Calculated properties

Within r2SCAN+rVV10, atomic titanium adsorbed on suspended monolayer 2H-MoS₂ subjected to 4% equibiaxial tension is found to have a thermodynamically stable charge state with the Fermi level at mid-gap of 0.00 e.
Si on B's site in free-standing monolayer h-BN was studied in dielectric-dependent range-separated hybrid r2SCAN, where its thermodynamically stable charge state with the Fermi level at mid-gap equals 0.00 e, its most positive thermodynamically stable charge equals 1 e and its lower limit of the stable charge-state range equals -1 e.
2H-WS₂ (monolayer, free-standing), defect: N₂_S was studied in dielectric-dependent range-separated hybrid r2SCAN, where its thermodynamically stable charge state with the Fermi level at mid-gap equals 0.00 e, its most positive thermodynamically stable charge equals 1 e and its lower limit of the stable charge-state range equals -1 e.
Within dielectric-dependent range-separated hybrid r2SCAN, interstitial C inside the layer in free-standing monolayer 2H-WSe2 is found to have a thermodynamically stable charge state with the Fermi level at mid-gap of 0.00 e, a most positive thermodynamically stable charge of 1 e and a lower limit of the stable charge-state range of 0.00 e.
Within r2SCAN+rVV10, rhenium atom replacing molybdenum in a free-standing 2H-MoSe₂ monolayer is found to have a thermodynamically stable charge state with the Fermi level at mid-gap of 1 e.
a single P atom adsorbed on a suspended 2H-MoTe₂ monolayer was studied in r2SCAN+rVV10, where its thermodynamically stable charge state with the Fermi level at mid-gap equals 0.00 e.